DFT results

Within r2SCAN+rVV10, NiCp2 adsorbed on α-cristobalite SiO2(101) with 2.4 OSiMe3 and 2.4 OH per nm² (non-dissociative adsorption, θ = 0.61 nm⁻²) (remark: one of several forms of this termination; at best metastable, as a reacted form is lower in r2SCAN+rVV10) is found to have a surface deformation energy of 0.02 eV, a deformation energy of the adsorbate of 0.00 eV, an interaction energy between the deformed adsorbate and the deformed surface of -0.48 eV and a nonlocal correlation contribution to the adsorption energy (dispersion) of -0.35 eV. SiF4 adsorbate on a bare m-HfO2(-111) slab (non-dissociative adsorption, θ = 0.76 nm⁻²) was studied in r2SCAN+rVV10 (remark: at best metastable, as a reacted form is lower in r2SCAN+rVV10), where its surface deformation energy equals 1.34 eV, its deformation energy of the adsorbate equals 3.81 eV, its interaction energy between the deformed adsorbate and the deformed surface equals -7.22 eV, its nonlocal correlation contribution to the adsorption energy (dispersion) equals -0.36 eV, its ΔZPVE upon adsorption equals 0.03 eV and its maximum harmonic frequency of the adsorbate equals 1000 1/cm.